Computed values

orthorhombic Nb3MoRu2 in Cmmm, orthorhombic by DFT-PBEsol => atomic volume 16 Å3/atom
monoclinic W7Ru in C2/m, monoclinic by DFT-PBEsol => formation energy from the elements 0.1 eV atom⁻¹
cubic ScAgCuSi in F-43m, cubic by HSEsol => lowest zone-centre optic mode frequency (negative when imaginary) 116.8 cm-1
monoclinic Mg4AsPN6 in Cm, monoclinic by hybrid DFT (HSE06) (remark: doubtful: it includes the strain energy of another functional's geometry) => formation energy from the elements -0.8 eV atom⁻¹
monoclinic Sr2BiNbO6 in C2/m, monoclinic by MACE-MPA-0 (machine-learned potential) => G_VRH 43.87 GPa, isotropic Young's modulus in the Voigt–Reuss–Hill (VRH) scheme 117.6 GPa, polycrystalline Poisson's ratio ν (Hill average) 0.340, vL (polycrystal) 5.408 km/s, polycrystalline transverse sound velocity 2.661 km/s, Debye temperature from elastic constants 357.9 K
MgCaO2 in R-3m, -0.8% biaxial strain in the (0001) plane by r²SCAN+D3(BJ) => atomic volume 11 Å3/atom
Ru2Rh2Co in Immm by DFT (r2SCAN) (remark: without LO-TO splitting) => ω_max(Γ) 238 cm-1
cubic Cu6InSn in Fm-3m, cubic by MS2 => atomic volume 13 Å3/atom